Calculations on a Cd substitutional on Ge ($\mathrm{Cd_{Ge}}$) in rutile germanium oxide (spin state with total moment 1 μB for defect charge -1 and 0 μB for defect charge -2) with HSE06 + one-dimensional multiphonon theory (remark: other routes probably dominate; such values missed their lab check badly, and real capture can be far faster) yield a direct MPE hole capture cross section at room temperature (initial charge -2) of 3.5e-21 cm², a direct MPE hole capture cross section at 150 K (initial charge -2) of 5.5e-21 cm², a direct MPE hole capture cross section at 450 K (initial charge -2) of 3.4e-21 cm², a nonradiative hole capture coefficient at room temperature, direct multiphonon emission, for a centre initially in charge state -2 of 3.6e-14 cm³/s and a thermal activation energy of σ$_{p}$ near 300 K, hole capture by the defect in charge state -2 of -0.01 eV.

With rev-vdW-DF2//r²SCAN+rVV10, we obtain for the reaction O-Ni(acac)* + H2S → O-Ni(SH)* + Hacac (co-reactant's ligand exchange; following O-H* + Ni(acac)2 → O-Ni(acac)* + Hacac; the grafted Ni is bonded to one O and one OH of the surface) on alpha-cristobalite SiO$_{2}$ (101) surface, single silanol coverage 4.9 /nm² (surface supercell of 1.63 nm²) (remark: r2SCAN+rVV10 missed its lab check on barriers) an activation barrier from the adsorbed state of 0.24 eV, an apparent barrier referenced to separated reactants of -0.20 eV, a reverse barrier from the adsorbed products of 0.09 eV and an overall energy barrier including desorption (largest rise from any state to a later one) of 0.96 eV.

Calculations on the reaction IrCp(CO)2* → Ir(CO)2* + (Cp)* on Ir(111) precovered with 1.9 (Cp) per nm² (A = 1.61 nm²) with rev-vdW-DF2 (remark: this method missed its lab check on clean surfaces' barriers; the layer has a lower arrangement that the search missed) yield a transition-state energy relative to the gas-phase reactant of -2.47 eV and a change in apparent activation energy relative to the clean surface, both measured from the gas phase of 0.67 eV.

Calculations on Ga on Si's site next to O on C's site in 4H-SiC [P63mc] (4H polytype, charge 0, spin 1/2, on the hexagonal site of Si and the quasi-cubic site of C, about C1 symmetry, nucleus: C with 4 Si at 1.88 to 1.89 Å, 4.58 Å from the atom with the most spin) with HSE06 yield a smallest-magnitude principal value of the ¹³C hyperfine tensor of 28.5 MHz, a middle principal component of the carbon-13 HFC tensor (ordered by magnitude) of 28.6 MHz, a largest-magnitude principal value of the ¹³C hyperfine tensor of 32.4 MHz and a core-polarization contribution to the ¹³C isotropic hyperfine coupling constant of -0.70 MHz.